First-principles data

r2SCAN+rVV10 gives Hf2CO2 [Pmn21] a volume per atom of 12 Å³ per atom.